MoWSeTe$_{3}$ (P3m1, No. 156) / hybrid DFT (HSE06) / calculated bandgap 0.73 eV